formula; case; theory; remark; result
aqueous cleavage of the Si-O bond of Si(OH)2-O in the ring Si(OH)2O(Si(OH)2O)2 (a cluster model of strained SiO2) by H3PO4; 3 further explicit waters, etchant at 1 mol/L, associative path; r2SCAN-D4/SMD//B3LYP-D4; this method missed its lab check; "Gibbs free energy of the reactant complex relative to the separated reactants at 25 °C -8.8 kJ mol⁻¹; Gibbs free energy of the first transition state (Si-O bond formation and H transfer) relative to the separated reactants at 25 °C 63.2 kJ mol⁻¹; free energy of the adduct intermediate relative to the isolated reactants at 25 °C 44.9 kJ mol⁻¹; free energy of the second transition state (Si–O bond breaking and 3 hydrogen transfers) with respect to the isolated reactants at 25 °C 54.1 kJ mol⁻¹; Gibbs free energy of the product complex relative to the separated reactants at 25 °C 10.2 kJ mol⁻¹"
aqueous cleavage of the Si-H bond of Si(SiH3)(NH2)(OH)-H (a cluster model of silicon with nitrogen) by F⁻; 3 further explicit waters, etchant at 1 mol/L, associative path; LC-ωPBE-D3(BJ)/SMD//B3LYP-D4; this method missed its lab check; "Gibbs free energy of the reactant complex relative to the separated reactants at 25 °C 31.3 kJ mol⁻¹; first transition-state free energy referenced to the reactants at infinite separation (silicon–fluorine bond formation, 25 °C) 74.2 kJ mol⁻¹; relative Gibbs energy of intermediate 1 (adduct, 25 °C, separated reactants = 0) 42.9 kJ mol⁻¹; free energy of the hydrogen-transfer transition state TS2 with respect to the isolated reactants at 25 °C 67.1 kJ mol⁻¹; G(INT2, adduct) − G(separated reactants) at 25 °C 36.2 kJ mol⁻¹; TS3 free energy referenced to the free reactants (Si-O bond making, 25 °C) 71.3 kJ mol⁻¹"
aqueous cleavage of the Hf-O bond of Hf(OH)3-OSi(OH)3 (a cluster model of a silicate of Hf) by water; 3 further explicit waters, in pure water, hydrolysis; ωB97M-V/C-PCM//B3LYP-D4; "this method missed its lab check; includes the metal's uptake of water; the metal may hold too few waters; forms with a further bridge, which can be much lower, were left out"; "Gibbs free energy of the reactant complex relative to the separated reactants at 25 °C -66.7 kJ mol⁻¹; Gibbs energy of activation Δ‡G from separated reactants (hafnium–oxygen bond cleavage, T = 25 °C) -1.5 kJ mol⁻¹; Gibbs free energy of the product complex relative to the separated reactants at 25 °C -39.9 kJ mol⁻¹"
aqueous-phase oxidation of Si(GeH3)(OH)2-GeH3 (a model cluster for SiGe) with H2SO5 at the Si-Ge bond; 3 further explicit waters, etchant at 1 mol/L, its parts already together, one-step oxidation; r2SCAN-D4/SMD//B3LYP-D4; this method missed its lab check; "Gibbs free energy of the reactant complex relative to the separated reactants at 25 °C 5.3 kJ mol⁻¹; Gibbs free energy of the product complex relative to the separated reactants at 25 °C -460.9 kJ mol⁻¹"
breaking of the Si-O bond in a cluster model of SiO2, Si(OH)2F-OSi(OH)3, on reaction with OH⁻ in the aqueous phase; 2 further explicit waters, etchant at 1 mol/L, associative path; PBE0-D3(BJ)/SMD//B3LYP-D4; this method missed its lab check; "Gibbs free energy of the reactant complex relative to the separated reactants at 25 °C -50.0 kJ mol⁻¹; Gibbs free energy of the first transition state (Si-O bond formation and H transfer) relative to the separated reactants at 25 °C -11.1 kJ mol⁻¹; free energy of the adduct intermediate relative to the isolated reactants at 25 °C -47.4 kJ mol⁻¹; relative free energy of TS2 at 25 °C (Si-O cleavage, separated reactants taken as zero) -9.1 kJ mol⁻¹; Gibbs free energy of the product complex relative to the separated reactants at 25 °C -37.5 kJ mol⁻¹"
aqueous oxidation of the Si-Si bond of SiH2(SiH3)-SiH3 (a cluster model of silicon) by H2O2 with H3O⁺; 3 further explicit waters, etchant at 1 mol/L, its parts already together, one-step oxidation; DLPNO-CCSD(T)/CBS//B3LYP-D4 plus ωB97M-V/SMD solvation; this method missed its lab check; "Gibbs free energy of the reactant complex relative to the separated reactants at 25 °C 23.6 kJ mol⁻¹; Gibbs energy of the transition state relative to the separated reactants (2 Si-O bonds form, Si-Si breaks, O-O breaks and 2 H transfers, 25 °C) 125.5 kJ/mol; Gibbs free energy of the product complex relative to the separated reactants at 25 °C -478.8 kJ mol⁻¹"
H3PO4-induced splitting of InCl2(H2O)-AsH2 (InAs model cluster) at its In–As bond under aqueous conditions; 3 further explicit waters, etchant at 1 mol/L, a path on which the metal first binds the new group; ωB97M-V/C-PCM//B3LYP-D4; "this method missed its lab check; includes the metal's uptake of water; the metal may hold too few waters"; "Gibbs free energy of the reactant complex relative to the separated reactants at 25 °C 15.6 kJ mol⁻¹; first transition-state free energy referenced to the reactants at infinite separation (indium–oxygen bond formation, 25 °C) 18.6 kJ mol⁻¹; G_rel of the 1st intermediate (intact bond, new metal-bound group other than H2O, T = 25 °C, referenced to separated reactants) 4.0 kJ mol⁻¹; free energy of the hydrogen-transfer transition state TS2 with respect to the isolated reactants at 25 °C 77.5 kJ mol⁻¹; Gibbs free energy of the second intermediate (bond intact, new non-water ligand on the metal) relative to the separated reactants at 25 °C 4.2 kJ mol⁻¹; free energy at 25 °C of the third activated complex (cleavage of the In-As bond) with the separated reactants taken as zero 25.1 kJ mol⁻¹"
the aqueous cleavage of the Al-O bond of Al(OH)F(H2O)-OAl(OH)2(H2O) (a cluster model of Al2O3) by H3PO4; 3 further explicit waters, etchant at 1 mol/L, a path on which the metal first binds the new group; ωB97M-V/SMD//B3LYP-D4; "this method missed its lab check; includes the metal's uptake of water; the metal may hold too few waters; forms with a further bridge, which can be much lower, were left out"; "Gibbs free energy of the reactant complex relative to the separated reactants at 25 °C -17.7 kJ mol⁻¹; first transition-state free energy referenced to the reactants at infinite separation (aluminum–oxygen bond formation, 25 °C) 1.9 kJ mol⁻¹; Gibbs energy with respect to the infinitely separated reactants of the intermediate with the bond intact and a new group other than water coordinated to the metal at 25 °C -62.4 kJ mol⁻¹; Gibbs energy of the Al–O cleavage/H-transfer transition state TS2 at 25 °C relative to the reactants at infinite separation -16.3 kJ mol⁻¹; Gibbs free energy of the product complex relative to the separated reactants at 25 °C -30.0 kJ mol⁻¹"
the aqueous cleavage of the Si-O bond of Si(OSiH3)3-OH (a cluster model of SiO2) by H2SO4; 3 further explicit waters, etchant at 1 mol/L, its parts already together, associative path; LC-ωPBE-D3(BJ)/SMD//B3LYP-D4; this method missed its lab check; "Gibbs free energy of the reactant complex relative to the separated reactants at 25 °C 22.9 kJ mol⁻¹; Gibbs free energy of the first transition state (Si-O bond formation and H transfer) relative to the separated reactants at 25 °C 74.4 kJ mol⁻¹; free energy of the adduct intermediate relative to the isolated reactants at 25 °C 64.2 kJ mol⁻¹; Gibbs energy of the Si–O cleavage/H-transfer transition state TS2 at 25 °C relative to the reactants at infinite separation 67.0 kJ mol⁻¹; Gibbs free energy of the product complex relative to the separated reactants at 25 °C 17.4 kJ mol⁻¹"
breaking of the Si–Cl bond in Si(OH)3-Cl by aqueous HF2⁻; 3 further explicit waters, etchant at 1 mol/L, associative path; ωB97M-V/SMD//B3LYP-D4; this method missed its lab check; "Gibbs free energy of the reactant complex relative to the separated reactants at 25 °C 4.9 kJ mol⁻¹; Gibbs free energy of the first transition state (Si-F bond formation and H transfer) relative to the separated reactants at 25 °C 25.4 kJ mol⁻¹; free energy of the adduct intermediate relative to the isolated reactants at 25 °C -5.1 kJ mol⁻¹; relative free energy of TS2 at 25 °C (Si-Cl cleavage, separated reactants taken as zero) -2.0 kJ mol⁻¹; Gibbs free energy of the product complex relative to the separated reactants at 25 °C -62.8 kJ mol⁻¹"
acid hydrolysis of the B-O bond in BF2-OSi(OH)3 (a borosilicate glass cluster model) with H3O⁺ in aqueous solution; 3 further explicit waters, etchant at 1 mol/L, associative path; PBE0-D3(BJ)/SMD//B3LYP-D4; "this method missed its lab check; probably too high, as the hydronium must stay beside the bond"; "Gibbs free energy of the reactant complex relative to the separated reactants at 25 °C 27.5 kJ mol⁻¹; Gibbs free energy of the first transition state (B-O bond formation and H transfer) relative to the separated reactants at 25 °C 27.0 kJ mol⁻¹; relative Gibbs energy of intermediate 1 (adduct, 25 °C, separated reactants = 0) 1.6 kJ mol⁻¹; G(INT2, adduct) − G(separated reactants) at 25 °C 10.7 kJ mol⁻¹; Gibbs free energy of the product complex relative to the separated reactants at 25 °C 8.7 kJ mol⁻¹"
aqueous cleavage of the Si-Si bond of Si(SiH3)(CH3)(OH)-SiH3 (a cluster model of silicon with carbon) by HF2⁻; 3 further explicit waters, etchant at 1 mol/L, associative path; PBE0-D3(BJ)/SMD//B3LYP-D4; this method missed its lab check; "Gibbs free energy of the reactant complex relative to the separated reactants at 25 °C 17.6 kJ mol⁻¹; first transition-state free energy referenced to the reactants at infinite separation (silicon–fluorine bond formation, 25 °C) 64.9 kJ mol⁻¹; relative Gibbs energy of intermediate 1 (adduct, 25 °C, separated reactants = 0) 55.4 kJ mol⁻¹; Gibbs energy change from the separated reactants to transition state 2 (Si–Si bond scission) at 25 °C 70.9 kJ mol⁻¹; ΔG(IM2) relative to isolated reactants (bond cleaved, new group on central atom, T = 25 °C) 51.7 kJ mol⁻¹; TS3 Gibbs energy vs. free reactants (3 H transfers, 25 °C) 53.5 kJ mol⁻¹"